Relaxed structures from a DFT study of interstitial H in amorphous In-W-Zn oxide (In:W:Zn = 3:1:2)

They can include metastable forms and reference structures, such as a clean host or a free molecule. Learned potentials proposed many of the starting structures, and made any amorphous part.

A periodic cell (HIn30O95W10Zn20, charge +1), relaxed in r2SCAN:
156
Lattice="12.5605 0 0 0 12.5605 0 0 0 12.5605" pbc="T T T"
Zn 4.689 5.006 0.059
In 4.399 11.116 0.241
O 11.419 7.303 0.282
In 1.578 4.744 0.482
O 4.646 0.945 0.601
Zn 2.631 8.1 0.652
O 0.914 9.345 0.728
O 9.459 11.998 0.785
In 10.877 4.773 0.897
O 6.409 11.675 0.863
O 11.964 0.261 0.95
O 6.527 4.526 0.982
In 8.066 3.031 1.115
Zn 5.727 7.952 1.405
W 11.803 8.645 1.411
O 4.082 9.218 1.389
O 3.544 4.285 1.513
O 2.023 6.55 1.452
O 7.58 7.383 1.453
In 3.179 2.155 1.655
In 1.181 11.487 1.658
O 7.408 1.208 1.912
O 10.15 2.947 1.899
O 10.101 9.038 2.006
O 0.289 4.064 2.09
W 5.88 0.288 2.27
O 2.012 0.595 2.512
Zn 11.072 1.316 2.466
O 9.921 5.724 2.465
O 4.494 11.53 2.481
O 12.104 10.503 2.608
O 5.129 6.579 2.741
O 12.354 7.664 2.743
O 4.926 1.77 2.977
In 3.199 5.924 3.048
In 6.386 4.959 3.08
In 8.896 7.543 3.051
O 7.746 3.395 3.311
O 5.853 9.198 3.311
O 2.192 10.443 3.258
In 10.047 10.856 3.254
W 3.938 9.775 3.439
O 9.798 0.301 3.519
O 2.428 2.938 3.696
In 9.736 4.101 3.736
O 12.46 1.989 3.809
W 0.664 3.694 3.838
O 3.397 8.145 3.895
O 6.674 12.265 3.852
O 1.498 5.418 4.113
O 8.674 9.484 4.165
In 8.181 1.383 4.341
O 7.463 6.377 4.347
Zn 6.973 10.391 4.342
Zn 5.789 7.55 4.396
O 11.68 4.542 4.512
In 1.702 0.866 4.551
O 4.777 4.654 4.574
In 12.238 6.621 4.614
In 0.511 10.161 4.603
In 4.409 2.664 4.814
O 10.18 7.164 4.851
O 4.388 10.562 4.995
O 9.547 2.74 5.242
O 0.726 8.269 5.223
O 11.03 10.523 5.175
O 0.677 12.01 5.6
O 3.473 1.082 5.694
O 6.324 2.068 5.714
O 1.137 3.33 5.865
Zn 8.615 6.244 5.906
In 9.866 8.961 6.024
O 8.194 0.32 6.201
O 5.065 7.609 6.209
Zn 4.461 12.009 6.226
Zn 4.671 5.69 6.286
O 7.089 10.28 6.318
Zn 11.325 11.994 6.506
O 2.319 10.165 6.641
O 0.2 5.884 6.718
O 2.826 5.394 6.755
O 8.374 7.811 7.045
Zn 0.698 7.94 7.077
In 10.134 3.066 7.183
H 6.715 4.397 7.241
O 9.536 5.173 7.231
Zn 3.54 8.605 7.197
W 1.399 4.467 7.277
O 11.308 8.18 7.406
O 9.636 10.832 7.356
W 7.972 11.458 7.442
O 6.031 12.353 7.438
W 6.787 1.627 7.452
O 6.126 5.127 7.491
In 6.522 8.461 7.54
O 10.911 1 7.627
O 7.99 2.927 7.738
Zn 11.12 6.277 7.739
O 1.456 0.594 7.865
O 12.084 3.559 7.889
W 1.656 11.32 7.863
O 12.426 10.891 7.96
O 3.643 12.016 8.017
O 2.515 3.208 8.235
O 2.096 7.951 8.244
Zn 3.346 1.405 8.251
Zn 0.03 1.704 8.391
O 5.394 2.249 8.38
O 4.873 9.312 8.443
O 8.017 0.51 8.634
Zn 11.587 9.402 8.88
Zn 8.873 5.501 9.031
O 7.428 10.472 8.959
O 1.063 5.109 9.137
Zn 9.855 0.968 9.285
O 4.289 6.541 9.342
In 5.165 11.229 9.3
In 5.577 4.99 9.521
O 2.046 10.756 9.506
O 10.008 2.935 9.634
O 10.709 5.9 9.641
O 9.817 9.502 9.641
O 6.934 8.006 9.685
In 2.156 6.758 9.9
In 11.824 4.067 10.039
O 0.545 2.302 10.203
O 3.306 1.367 10.313
O 7.519 5.043 10.257
O 12.508 8.461 10.295
In 2.525 3.399 10.393
W 8.318 9.023 10.42
In 4.819 8.168 10.551
O 6.08 12.542 10.631
Zn 8.532 3.343 10.785
Zn 11.095 7.285 10.931
O 9.83 12.489 10.895
O 4.81 3.722 10.976
O 4.873 10.142 11.084
O 12.526 11.896 11.12
In 1.201 9.886 11.196
In 5.271 1.726 11.264
O 2.661 5.251 11.342
O 8.983 7.574 11.325
O 2.703 8.297 11.272
In 1.515 0.778 11.382
O 7.886 10.176 11.668
O 7.538 1.997 11.814
In 7.771 12.352 11.907
O 12.266 4.736 11.979
O 5.531 6.823 12.136
W 10.938 11.841 12.278
O 9.08 4.495 12.372
In 7.62 6.098 12.363
O 11.139 10.084 12.433
O 2.317 11.562 12.414
O 1.999 2.548 12.507

A periodic cell (HIn30O95W10Zn20, charge +1), relaxed in HSE06:
156
Lattice="12.5605 0 0 0 12.5605 0 0 0 12.5605" pbc="T T T"
Zn 4.725 4.971 0.096
O 11.415 7.353 0.273
In 4.388 11.104 0.251
In 1.573 4.728 0.463
O 4.637 0.955 0.602
Zn 2.608 8.111 0.647
O 0.891 9.366 0.717
O 9.443 12.124 0.715
O 6.4 11.711 0.832
In 10.869 4.746 0.904
O 11.958 0.252 0.956
O 6.535 4.531 1.025
In 8.059 3.031 1.13
O 2.029 6.532 1.413
Zn 5.729 7.929 1.441
W 11.793 8.665 1.414
O 4.082 9.204 1.382
O 3.526 4.269 1.506
O 7.586 7.371 1.482
In 3.164 2.144 1.656
In 1.17 11.492 1.652
O 7.377 1.234 1.932
O 10.152 2.938 1.899
O 10.103 9.045 2.028
O 0.321 4.043 2.093
W 5.879 0.284 2.253
O 1.996 0.595 2.508
Zn 11.067 1.301 2.465
O 9.936 5.71 2.467
O 4.498 11.508 2.453
O 12.108 10.502 2.618
O 12.351 7.673 2.723
O 5.115 6.543 2.769
O 4.897 1.729 2.973
In 3.181 5.923 3.011
In 6.403 4.952 3.124
In 8.912 7.53 3.062
O 2.195 10.439 3.233
O 7.772 3.4 3.317
O 5.839 9.183 3.319
In 10.072 10.834 3.311
W 3.933 9.775 3.425
O 9.785 0.274 3.505
O 2.429 2.931 3.711
In 9.761 4.082 3.726
O 12.466 2.002 3.82
W 0.677 3.688 3.835
O 6.676 12.239 3.807
O 3.391 8.157 3.871
O 1.511 5.415 4.095
O 8.69 9.472 4.179
In 8.196 1.374 4.338
Zn 6.983 10.374 4.328
O 7.47 6.379 4.351
Zn 5.777 7.539 4.41
In 1.715 0.861 4.538
O 11.698 4.551 4.481
O 4.828 4.608 4.612
In 12.251 6.623 4.595
In 0.524 10.16 4.596
In 4.43 2.634 4.804
O 10.194 7.162 4.851
O 4.363 10.563 4.97
O 9.564 2.733 5.232
O 0.719 8.275 5.209
O 11.05 10.505 5.195
O 0.684 12.009 5.561
O 3.471 1.076 5.681
O 6.347 2.027 5.669
O 1.123 3.367 5.865
Zn 8.62 6.255 5.918
In 9.879 8.947 6.032
O 8.171 0.306 6.187
O 5.075 7.583 6.231
Zn 4.449 11.999 6.229
Zn 4.688 5.653 6.312
O 7.089 10.273 6.314
Zn 11.354 12.006 6.506
O 0.198 5.89 6.694
O 2.321 10.175 6.671
O 2.826 5.382 6.779
O 8.367 7.826 7.038
Zn 0.698 7.936 7.062
In 10.136 3.071 7.169
O 9.538 5.166 7.238
Zn 3.549 8.596 7.231
H 6.697 4.364 7.332
W 1.387 4.487 7.279
O 9.623 10.838 7.343
W 6.801 1.599 7.406
O 11.312 8.181 7.412
W 7.964 11.442 7.436
O 6.036 12.326 7.428
In 6.522 8.465 7.54
O 10.922 1.026 7.615
O 6.105 5.093 7.561
O 7.975 2.91 7.709
Zn 11.128 6.273 7.743
O 1.46 0.589 7.846
O 12.072 3.578 7.89
W 1.668 11.327 7.88
O 12.443 10.911 7.956
O 3.643 12.015 8.032
Zn 3.354 1.415 8.242
O 2.47 3.212 8.242
O 2.088 7.941 8.246
O 5.383 2.199 8.286
Zn 0.05 1.729 8.379
O 4.891 9.326 8.446
O 8.02 0.503 8.597
Zn 11.571 9.43 8.868
Zn 8.897 5.47 9.049
O 7.434 10.482 8.951
O 1.034 5.149 9.109
Zn 9.854 0.988 9.263
In 5.175 11.238 9.296
O 4.302 6.572 9.385
O 2.033 10.781 9.522
O 9.998 2.961 9.639
In 5.595 5.045 9.591
O 9.788 9.461 9.624
O 10.719 5.909 9.654
O 6.925 8.03 9.693
In 2.183 6.747 9.889
In 11.826 4.075 10.038
O 0.545 2.315 10.207
O 3.303 1.377 10.316
O 7.535 5.055 10.284
O 12.484 8.525 10.302
In 2.519 3.381 10.384
W 8.307 9.019 10.431
O 6.087 0.011 10.601
In 4.82 8.189 10.585
Zn 8.53 3.343 10.813
O 9.856 12.473 10.844
Zn 11.1 7.316 10.919
O 4.826 3.718 10.978
O 4.863 10.163 11.083
O 12.526 11.925 11.137
In 1.204 9.89 11.197
In 5.26 1.721 11.279
O 2.624 5.219 11.307
O 2.694 8.294 11.263
In 1.517 0.783 11.384
O 8.95 7.59 11.353
O 7.886 10.198 11.648
O 7.529 2.002 11.832
In 7.771 12.369 11.87
O 12.247 4.717 11.995
O 5.544 6.809 12.141
W 10.932 11.871 12.263
O 9.066 4.494 12.405
In 7.628 6.1 12.399
O 2.314 11.566 12.42
O 1.997 2.532 12.51
O 11.1 10.129 12.465

A periodic cell (In30O95W10Zn20), relaxed in r2SCAN:
155
Lattice="12.5605 0 0 0 12.5605 0 0 0 12.5605" pbc="T T T"
O 11.431 7.302 0.248
In 4.41 11.134 0.182
In 1.577 4.715 0.462
O 4.668 0.947 0.56
Zn 2.621 8.088 0.638
O 0.902 9.348 0.704
O 9.452 12.076 0.711
O 6.43 11.681 0.826
O 11.97 0.246 0.92
O 6.503 4.491 0.926
In 10.883 4.738 0.871
In 8.058 3.012 1.095
O 4.066 9.231 1.337
O 2.006 6.533 1.424
Zn 5.736 7.931 1.389
W 11.794 8.635 1.388
O 3.55 4.274 1.477
O 7.585 7.299 1.459
In 3.2 2.146 1.625
In 1.167 11.484 1.625
O 7.427 1.205 1.946
O 10.156 2.916 1.87
O 10.089 9.014 1.991
O 0.294 4.031 2.068
W 5.894 0.265 2.241
Zn 11.062 1.28 2.445
O 4.481 11.528 2.423
O 2.015 0.592 2.472
O 9.983 5.71 2.454
O 12.097 10.488 2.593
O 5.11 6.564 2.716
O 12.352 7.658 2.72
O 4.929 1.741 2.951
In 6.385 4.96 3.028
In 3.187 5.908 3.019
In 8.905 7.5 3.051
O 5.841 9.183 3.243
O 2.179 10.472 3.24
O 7.76 3.42 3.277
In 10.052 10.804 3.276
W 3.923 9.777 3.371
O 9.798 0.25 3.496
O 2.441 2.92 3.674
In 9.75 4.08 3.706
O 12.468 1.958 3.784
W 0.677 3.658 3.816
O 3.35 8.153 3.789
O 6.664 12.207 3.815
O 1.492 5.398 4.088
O 8.661 9.445 4.159
In 8.18 1.338 4.322
O 7.444 6.371 4.327
Zn 6.946 10.335 4.34
Zn 5.778 7.549 4.351
In 1.727 0.827 4.518
O 11.695 4.505 4.506
O 4.802 4.622 4.552
In 12.222 6.594 4.588
In 0.517 10.128 4.587
In 4.456 2.633 4.799
O 10.17 7.123 4.844
O 4.391 10.548 4.934
O 9.592 2.675 5.168
O 0.737 8.23 5.194
O 11.037 10.458 5.173
O 0.673 11.991 5.57
O 3.498 1.052 5.664
O 6.383 2.03 5.651
O 1.157 3.298 5.838
Zn 8.512 6.164 5.937
In 9.828 8.909 6.028
O 4.94 7.623 6.08
O 8.204 0.309 6.207
Zn 4.5 11.978 6.192
Zn 4.768 5.643 6.275
O 7.077 10.254 6.299
Zn 11.303 11.944 6.491
O 2.311 10.144 6.596
O 2.886 5.332 6.725
O 0.239 5.851 6.711
O 8.361 7.77 7.048
In 10.201 3.028 7.093
Zn 0.715 7.907 7.051
Zn 3.543 8.62 7.149
W 1.44 4.436 7.244
O 9.597 5.121 7.16
O 9.615 10.8 7.324
W 6.867 1.633 7.412
O 11.322 8.15 7.377
W 7.926 11.385 7.42
O 6.033 12.355 7.416
O 6.292 5.64 7.496
O 10.938 0.975 7.589
In 6.403 7.911 7.618
O 8.088 2.894 7.686
Zn 11.128 6.252 7.71
O 1.484 0.568 7.837
W 1.663 11.297 7.832
O 12.114 3.524 7.865
O 12.431 10.872 7.934
O 3.66 11.957 7.984
Zn 3.397 1.362 8.224
O 2.541 3.16 8.198
O 2.112 7.93 8.22
O 5.457 2.319 8.31
Zn 0.052 1.671 8.374
O 4.923 9.187 8.425
O 8.005 0.503 8.619
Zn 11.586 9.379 8.846
Zn 8.848 5.386 8.926
O 7.442 10.477 8.988
O 1.112 5.059 9.122
Zn 9.841 0.958 9.226
In 5.206 11.139 9.24
In 5.634 4.895 9.311
O 4.299 6.472 9.404
O 2.044 10.729 9.476
O 10.033 2.9 9.642
O 10.695 5.859 9.603
O 9.819 9.465 9.607
O 6.932 7.976 9.751
In 2.192 6.722 9.871
In 11.833 4.043 10.006
O 0.565 2.28 10.177
O 7.532 4.997 10.224
O 3.325 1.351 10.273
In 2.552 3.39 10.35
O 12.487 8.449 10.275
W 8.325 9.011 10.412
In 4.812 8.128 10.563
O 6.045 12.502 10.609
Zn 8.552 3.326 10.774
O 9.848 12.44 10.816
O 4.836 3.719 10.866
Zn 11.073 7.255 10.891
O 4.868 10.113 11.051
O 12.534 11.883 11.091
In 5.291 1.725 11.214
In 1.195 9.862 11.166
In 1.535 0.763 11.349
O 2.682 5.223 11.347
O 9.001 7.567 11.326
O 2.683 8.272 11.256
O 7.913 10.159 11.675
O 7.541 1.97 11.788
In 7.776 12.333 11.826
O 12.269 4.712 11.952
O 5.524 6.836 12.166
W 10.937 11.84 12.234
In 7.606 6.071 12.313
O 9.078 4.476 12.367
O 11.111 10.085 12.422
O 2.319 11.555 12.382
O 2.019 2.527 12.474
Zn 4.664 4.997 12.522

A periodic cell (HIn30O95W10Zn20, charge +1), relaxed in r2SCAN:
156
Lattice="12.5605 0 0 0 12.5605 0 0 0 12.5605" pbc="T T T"
In 4.43 11.138 0.204
O 11.432 7.349 0.257
In 1.578 4.752 0.503
O 4.68 0.982 0.601
Zn 2.632 8.125 0.694
O 0.916 9.376 0.729
O 9.462 12.067 0.718
O 6.434 11.708 0.847
O 11.984 0.279 0.918
O 6.496 4.513 0.921
In 10.878 4.751 0.879
In 8.048 3.027 1.119
Zn 5.728 7.956 1.375
W 11.797 8.671 1.407
O 4.099 9.248 1.363
O 3.552 4.311 1.497
O 2.003 6.571 1.47
O 7.567 7.309 1.463
In 3.206 2.18 1.658
In 1.183 11.514 1.656
O 10.161 2.933 1.874
O 7.444 1.218 1.997
O 10.087 9.052 2
O 0.292 4.034 2.091
W 5.891 0.29 2.264
O 2.03 0.615 2.512
Zn 11.074 1.305 2.467
O 10.001 5.743 2.465
O 4.495 11.548 2.461
O 12.11 10.511 2.611
O 5.118 6.608 2.722
O 12.345 7.685 2.734
O 4.933 1.764 2.987
In 6.401 5.008 3.014
In 3.201 5.933 3.047
In 8.909 7.532 3.05
O 2.192 10.477 3.246
O 7.758 3.46 3.284
O 5.855 9.239 3.296
In 10.075 10.82 3.311
W 3.947 9.806 3.422
O 9.816 0.26 3.504
O 2.451 2.941 3.698
In 9.752 4.106 3.7
O 12.486 1.96 3.824
W 0.685 3.669 3.836
O 3.378 8.18 3.836
O 6.66 12.239 3.853
O 1.501 5.404 4.107
O 8.687 9.467 4.202
In 8.184 1.34 4.317
O 7.464 6.404 4.335
Zn 5.81 7.584 4.355
Zn 6.988 10.377 4.377
O 11.7 4.507 4.54
O 4.812 4.647 4.526
In 1.739 0.843 4.56
In 12.233 6.6 4.591
In 0.555 10.123 4.611
In 4.457 2.664 4.825
O 10.19 7.145 4.85
O 4.351 10.587 4.996
O 9.621 2.659 5.118
O 0.765 8.215 5.202
O 11.083 10.479 5.204
O 0.75 11.971 5.647
O 3.496 1.104 5.735
O 6.379 2.071 5.71
O 1.184 3.301 5.867
Zn 8.569 6.194 5.926
O 4.983 7.644 6.098
In 9.892 8.916 6.054
O 8.204 0.306 6.213
Zn 4.827 5.652 6.221
Zn 4.53 12.041 6.218
O 7.025 10.291 6.346
Zn 11.327 11.943 6.528
O 2.261 10.051 6.626
O 0.289 5.843 6.723
O 2.957 5.292 6.751
In 10.294 3.033 7.004
O 9.642 5.119 7.136
O 8.414 7.784 7.065
Zn 0.843 7.87 7.054
Zn 3.581 8.67 7.112
W 1.477 4.44 7.263
O 9.602 10.785 7.329
O 11.421 8.137 7.379
W 7.935 11.412 7.435
W 6.909 1.68 7.451
O 6.279 5.669 7.517
O 6.022 12.443 7.476
O 10.954 0.981 7.591
O 8.217 2.863 7.633
In 6.463 7.942 7.622
Zn 11.162 6.249 7.706
W 1.648 11.256 7.844
O 1.449 0.529 7.945
O 12.137 3.521 7.881
O 12.416 10.847 7.983
O 3.643 11.92 7.995
O 2.557 3.159 8.242
O 2.275 7.71 8.221
Zn 3.291 1.324 8.271
Zn 0.041 1.676 8.432
O 5.628 2.515 8.432
O 4.915 9.137 8.476
O 8.031 0.514 8.64
H 3.843 6.576 8.586
Zn 8.886 5.314 8.911
Zn 11.622 9.312 8.882
O 7.447 10.487 9.008
O 1.105 5.061 9.147
Zn 9.858 1.004 9.233
In 5.699 4.694 9.24
In 5.217 11.137 9.263
O 4.262 6.334 9.432
O 2.041 10.59 9.445
O 10.706 5.864 9.598
O 9.853 9.423 9.628
O 10.047 2.917 9.699
O 6.92 7.99 9.774
In 11.834 4.047 10.029
In 1.787 6.854 10.059
O 0.565 2.307 10.22
O 7.546 4.959 10.2
O 3.324 1.382 10.296
O 0.03 8.324 10.298
In 2.55 3.461 10.381
W 8.323 9.02 10.414
In 4.755 8.129 10.555
O 6.034 12.519 10.632
Zn 8.568 3.32 10.822
O 9.886 12.471 10.824
O 4.8 3.755 10.905
Zn 11.018 7.219 10.932
O 4.869 10.116 11.065
O 0.023 11.873 11.104
In 5.275 1.745 11.245
In 1.195 9.937 11.226
O 8.981 7.567 11.34
O 2.687 8.316 11.298
In 1.538 0.808 11.394
O 2.605 5.319 11.361
O 7.934 10.175 11.677
O 7.533 1.975 11.821
In 7.774 12.346 11.837
O 12.269 4.781 11.964
O 5.501 6.846 12.125
W 10.943 11.864 12.246
In 7.587 6.083 12.302
O 9.066 4.501 12.39
O 11.14 10.102 12.408
O 2.347 11.591 12.414
O 2.034 2.573 12.502
Zn 4.664 5.02 12.544

A periodic cell (HIn30O95W10Zn20, charge +1), relaxed in HSE06:
156
Lattice="12.5605 0 0 0 12.5605 0 0 0 12.5605" pbc="T T T"
Zn 4.695 4.991 0.011
O 11.43 7.395 0.243
In 4.425 11.092 0.221
In 1.567 4.744 0.49
O 4.686 1.022 0.619
O 9.45 12.159 0.648
Zn 2.609 8.133 0.688
O 0.897 9.394 0.713
O 6.406 11.727 0.828
O 11.98 0.277 0.911
In 10.858 4.73 0.88
O 6.499 4.525 0.965
In 8.028 3.03 1.133
O 2.008 6.556 1.444
Zn 5.725 7.934 1.405
W 11.788 8.691 1.402
O 4.094 9.229 1.371
O 3.53 4.301 1.49
O 7.574 7.318 1.479
In 1.184 11.519 1.649
In 3.188 2.178 1.666
O 10.153 2.927 1.864
O 7.407 1.23 1.99
O 10.092 9.059 2.011
O 0.319 4.012 2.098
W 5.872 0.3 2.248
O 4.5 11.537 2.447
O 2.014 0.617 2.514
Zn 11.067 1.297 2.458
O 10.005 5.733 2.462
O 12.117 10.512 2.61
O 12.339 7.695 2.708
O 5.106 6.58 2.752
O 4.904 1.739 2.998
In 3.186 5.927 3.019
In 6.406 4.998 3.059
In 8.92 7.527 3.053
O 2.196 10.472 3.223
O 7.771 3.456 3.288
O 5.843 9.237 3.307
In 10.097 10.806 3.342
W 3.945 9.808 3.424
O 9.799 0.236 3.472
O 2.447 2.937 3.714
In 9.766 4.09 3.678
O 12.491 1.972 3.838
W 0.692 3.664 3.835
O 3.379 8.197 3.837
O 6.658 12.25 3.822
O 1.507 5.401 4.091
O 8.697 9.468 4.201
In 8.195 1.32 4.317
O 7.474 6.402 4.33
Zn 5.811 7.581 4.367
Zn 6.999 10.386 4.351
O 11.708 4.516 4.511
In 1.747 0.837 4.553
O 4.841 4.611 4.555
In 12.24 6.603 4.567
In 0.564 10.124 4.596
In 4.469 2.644 4.831
O 10.203 7.156 4.839
O 4.33 10.602 4.98
O 9.64 2.645 5.085
O 0.753 8.223 5.185
O 11.099 10.47 5.21
O 0.768 11.961 5.622
O 3.489 1.103 5.729
O 6.381 2.072 5.725
O 1.166 3.332 5.871
Zn 8.587 6.212 5.928
O 4.99 7.627 6.111
In 9.895 8.916 6.051
O 8.196 0.321 6.213
Zn 4.818 5.636 6.234
Zn 4.533 12.046 6.229
O 7.019 10.347 6.324
Zn 11.355 11.944 6.535
O 2.275 10.05 6.649
O 0.283 5.844 6.7
O 2.944 5.275 6.774
In 10.322 3.031 6.952
O 8.382 7.814 7.024
Zn 0.84 7.859 7.035
O 9.648 5.106 7.128
Zn 3.593 8.654 7.139
W 1.458 4.453 7.269
O 9.585 10.794 7.307
W 6.932 1.684 7.447
O 11.414 8.133 7.374
W 7.93 11.421 7.43
O 6.029 12.463 7.485
O 10.971 1.002 7.577
O 8.259 2.835 7.607
O 6.254 5.665 7.551
In 6.454 7.897 7.645
Zn 11.162 6.242 7.708
O 1.449 0.508 7.936
O 12.124 3.528 7.88
W 1.664 11.244 7.854
O 12.439 10.842 7.977
O 3.651 11.912 8.012
O 2.268 7.693 8.216
Zn 3.268 1.317 8.282
O 2.519 3.159 8.254
Zn 0.062 1.69 8.426
O 5.686 2.538 8.437
O 4.933 9.126 8.491
O 8.043 0.511 8.63
H 3.849 6.567 8.621
Zn 8.928 5.223 8.929
Zn 11.618 9.313 8.87
O 7.446 10.492 8.99
O 1.066 5.091 9.12
Zn 9.86 1.046 9.212
In 5.71 4.694 9.274
In 5.234 11.127 9.269
O 2.04 10.589 9.448
O 4.28 6.339 9.461
O 10.714 5.863 9.606
O 9.836 9.388 9.608
O 10.037 2.951 9.729
O 6.923 8.008 9.783
In 11.837 4.05 10.035
In 1.777 6.861 10.049
O 0.566 2.312 10.227
O 7.553 4.948 10.21
O 3.314 1.388 10.304
O 0.037 8.337 10.291
In 2.543 3.447 10.38
W 8.32 9.025 10.415
In 4.756 8.127 10.574
O 6.037 12.533 10.618
O 9.97 12.466 10.77
Zn 8.555 3.316 10.862
O 4.796 3.743 10.918
Zn 11.006 7.243 10.919
O 4.876 10.111 11.069
O 0.059 11.865 11.136
In 1.2 9.936 11.224
In 5.259 1.734 11.256
O 2.546 5.298 11.326
O 2.683 8.312 11.291
In 1.541 0.81 11.406
O 8.956 7.592 11.36
O 7.946 10.207 11.647
O 7.52 1.972 11.839
In 7.755 12.361 11.838
O 12.246 4.757 11.985
O 5.509 6.837 12.136
W 10.943 11.887 12.227
In 7.587 6.095 12.333
O 9.038 4.509 12.423
O 11.107 10.137 12.424
O 2.37 11.593 12.43
O 2.032 2.559 12.507

A periodic cell (HIn30O95W10Zn20, charge +1), relaxed in r2SCAN:
156
Lattice="12.5605 0 0 0 12.5605 0 0 0 12.5605" pbc="T T T"
Zn 4.76 4.908 0.092
In 4.522 11.028 0.18
O 11.438 7.252 0.284
O 4.709 0.908 0.535
In 1.597 4.774 0.491
Zn 2.699 8.141 0.686
O 0.971 9.306 0.702
O 6.539 11.761 0.654
In 10.872 4.729 0.846
O 12.161 0.289 0.935
O 6.587 4.43 0.916
In 8.107 2.915 1.02
O 9.813 11.783 1.239
Zn 5.765 7.918 1.343
O 7.603 7.318 1.43
W 11.87 8.598 1.405
O 4.186 9.193 1.446
O 3.549 4.251 1.477
O 2.125 6.562 1.455
In 3.227 2.119 1.567
In 1.299 11.426 1.677
O 10.204 2.872 1.844
O 7.628 1.11 1.958
O 10.178 8.964 2.044
W 5.992 0.263 2.1
O 0.294 4.151 2.073
O 9.931 5.68 2.418
O 2.168 0.543 2.497
Zn 11.176 1.272 2.464
O 4.734 11.483 2.494
O 12.186 10.442 2.582
O 5.211 6.556 2.675
O 12.438 7.58 2.697
O 5.068 1.801 2.776
In 6.479 4.929 2.988
In 3.285 5.897 3.033
In 8.927 7.523 3.024
O 7.819 3.367 3.208
In 10.102 10.829 3.227
O 2.296 10.367 3.255
O 5.947 9.212 3.444
W 4.036 9.743 3.531
O 2.451 2.922 3.635
In 9.784 4.047 3.681
O 10.096 0.316 3.833
O 12.507 2.064 3.757
W 0.699 3.748 3.804
O 6.762 12.346 3.838
O 1.563 5.439 4.106
O 3.585 8.101 4.062
O 8.678 9.509 4.173
In 8.223 1.355 4.303
O 7.543 6.291 4.299
Zn 5.901 7.484 4.314
O 4.72 4.627 4.358
Zn 7.034 10.496 4.441
In 1.8 0.909 4.513
O 11.704 4.552 4.502
In 4.457 2.602 4.565
In 12.26 6.637 4.597
In 0.534 10.252 4.66
O 10.204 7.165 4.832
O 4.37 10.637 5.035
O 0.728 8.307 5.158
O 11.019 10.525 5.181
O 9.511 2.77 5.26
O 0.408 12.244 5.253
O 6.388 2.374 5.501
O 3.59 1.11 5.65
O 1.227 3.407 5.846
Zn 11.027 12.502 5.75
Zn 8.709 6.207 5.856
In 9.874 8.973 6.014
O 8.591 0.181 6.155
Zn 4.555 5.171 6.191
Zn 4.71 12.094 6.223
O 5.46 7.064 6.257
H 6.273 6.585 6.499
O 2.034 10.338 6.542
O 6.819 10.587 6.453
O 0.193 5.907 6.683
O 2.811 5.587 6.848
O 8.259 7.815 6.888
Zn 0.785 8.022 6.989
In 10.132 3.048 7.199
O 6.249 0.447 7.298
W 6.42 2.293 7.344
O 5.815 4.232 7.298
W 1.37 4.506 7.29
O 9.506 5.149 7.264
O 11.344 8.174 7.378
O 9.458 10.618 7.415
O 10.94 1.004 7.522
W 8.045 11.658 7.49
In 6.592 8.727 7.609
Zn 11.127 6.28 7.743
O 1.529 0.529 7.794
O 12.116 3.542 7.822
Zn 3.65 7.463 7.755
O 8.032 2.603 7.918
O 3.809 11.984 7.938
W 1.74 11.279 7.999
O 2.492 3.253 8.227
Zn 3.363 1.367 8.325
Zn 0.084 1.67 8.281
O 1.949 7.968 8.395
O 4.721 8.997 8.391
O 0.057 10.832 8.41
O 5.229 2.321 8.788
Zn 11.605 9.282 8.918
O 7.26 10.277 8.98
O 8.33 0.05 9.064
O 0.935 5.126 9.112
Zn 8.81 5.578 9.054
O 4.313 6.323 9.233
Zn 10.08 0.883 9.319
In 5.471 4.652 9.373
In 4.841 10.88 9.389
O 10.044 2.857 9.596
O 10.659 5.901 9.639
O 9.779 9.289 9.563
O 2.469 10.724 9.614
O 6.926 7.843 9.685
In 11.783 4.026 10.024
O 7.42 4.905 10.132
In 1.634 6.862 10.117
O 0.477 2.24 10.151
O 3.146 1.347 10.328
In 2.435 3.405 10.406
O 12.534 8.334 10.39
W 8.236 9.023 10.351
O 5.739 12.366 10.543
In 4.8 7.869 10.564
Zn 8.482 3.264 10.655
Zn 10.924 7.285 10.986
In 5.158 1.674 11.121
O 4.666 3.699 11.061
O 9.936 0.033 11.172
O 5.091 9.817 11.181
In 1.283 9.92 11.184
O 0.065 11.748 11.234
O 2.493 5.303 11.268
O 8.889 7.544 11.319
O 2.727 8.261 11.29
In 7.676 12.329 11.304
In 1.427 0.771 11.474
O 7.451 1.905 11.641
O 8.076 10.268 11.604
O 12.271 4.708 11.944
O 5.537 6.698 12.171
O 9.085 4.399 12.271
In 7.632 6.029 12.311
O 11.157 9.993 12.393
O 2.46 11.52 12.447
W 10.987 11.768 12.445
O 1.945 2.559 12.512
